Simulation summary

r²SCAN+rVV10 + harmonic transition-state theory on rescaled rev-vdW-DF2 geometries and vibrations run on outward diffusion of F at the Co/Si-terminated CoSi2(110) surface, 1.2 F atoms/nm², from its most stable site up to 2.15 Å deep to that on the surface (remark: not checked against measurements) finished: log10 of the rate constant in s⁻¹ (200 °C) = 10.3, log10 of the rate constant in s⁻¹ (300 °C) = 10.7, log10 of the rate constant in s⁻¹ (400 °C) = 11.0
BEEF-vdW + harmonic transition-state theory on rescaled rev-vdW-DF2 geometries and vibrations run on outward diffusive transport of N at the mixed Al–Ni termination of NiAl(110), most weakly bound atom of a 5.7 atoms/nm² N adlayer (4 per cell), the rest remaining adsorbed, from its most stable site at a depth of 2.15–4.3 Å to its most stable subsurface site within 2.15 Å of the surface (remark: not checked against measurements) finished: log10 of the rate constant in s⁻¹ (200 °C) = 12.0, log10 of the rate constant in s⁻¹ (300 °C) = 12.2, log10 of the rate constant in s⁻¹ (400 °C) = 12.3
RPBE + harmonic transition-state theory on rescaled rev-vdW-DF2 geometries and vibrations run on inward diffusion of F at the Si/Ti-terminated Ti5Si3(0001) surface, the most weakly bound atom of an adsorbed layer of 10.4 F atoms/nm² (5 per cell), with the others left on the surface, from its most stable site on the surface to that up to 2.15 Å deep (remark: not checked against measurements; metastable, as a structure with one of the layer's atoms under the surface lies lower) finished: log10 of the rate constant in s⁻¹ (200 °C) = 3.0, log10 of the rate constant in s⁻¹ (300 °C) = 4.7, log10 of the rate constant in s⁻¹ (400 °C) = 5.9
rev-vdW-DF2 + harmonic transition-state theory run on inward diffusion of C at the Ni/Si-terminated NiSi(010) surface, axes b < a < c, 1.7 C atoms/nm², from its most stable site on the surface to that up to 2.15 Å deep (remark: not checked against measurements; the saddle leads to a state with a displaced host atom) finished: log10 of the rate constant in s⁻¹ (200 °C) = -0.9, log10 of the rate constant in s⁻¹ (300 °C) = 1.5, log10 of the rate constant in s⁻¹ (400 °C) = 3.3
rev-vdW-DF2 + harmonic transition-state theory run on near-surface O out-diffusion in Ru(10-11), areal density 1.5 O atoms/nm², from the strongest binding site no more than 2.15 Å below the surface to the strongest one on it (remark: this method missed its lab check) finished: log10 of the rate constant in s⁻¹ (200 °C) = 12.7, log10 of the rate constant in s⁻¹ (300 °C) = 12.8, log10 of the rate constant in s⁻¹ (400 °C) = 12.9